Simulation summary

When Ta3MoN2 (P3m1) is calculated with r2SCAN+SOC, the formation energy per atom is -0.7 eV/atom. We ran r²SCAN on MnAg3Se4 (I-42m) (magnetic ordering: ferromagnetic) (remark: doubtful: it includes the strain energy of another functional's geometry) and found that its formation energy per atom is -0.2 eV/atom. When Sr3Ta2O8 (R-3m) is calculated with r²SCAN, the formation energy per atom is -3.2 eV/atom. We ran revTPSS on In4Al2N3Sb3 (P3m1) (remark: doubtful: it includes the strain energy of another functional's geometry) and found that its formation energy per atom is 0.0 eV/atom.